compound	symmetry	case	theory	remark	result
Ir3Rh2	I4/mmm	neutral Rh vacancy, 25-atom cell, Rh-rich	DFT-PBEsol	-	defect formation energy 2.21 eV
tetragonal Sc₂O	I4₁/amd	(101)-oriented surface, slab thickness = 11.9 Å	DFT-HSE06	-	density of states within about 0.2 eV of the Fermi level 0.505 states/eV per atom
tetragonal Zr₂WGe₂	P4/mbm	(100)-oriented surface, slab thickness = 13.6 Å	DFT-HSE06	-	density of states within about 0.2 eV of the Fermi level 0.511 states/eV per atom
Y2CuSe	Cmcm	-	r2SCAN+D3(BJ)	-	computed band gap 0.00 eV
monoclinic Sr₂CaPt₇Si₂	C2/m	-	HSE12	-	density of states within about 0.4 eV of the Fermi level 0.259 states/eV per atom
cubic NbVF₆	Fm-3m	neutral Fᵢ, 32-site supercell	DFT-r2SCAN	not the ground state	net spin moment of the cell 9 μB; largest spin moment on one atom 2.305 μB
tetragonal TaCuAl₆	P4/mmm	neutral Va_Cu, 32-site supercell	HSE12s	-	density of states within about 0.4 eV of the Fermi level 0.432 states/eV per atom
monoclinic SnPbSi₄Ge₆	C2	-	DFT-r2SCAN	doubtful	mean electron mass 0.11 electron masses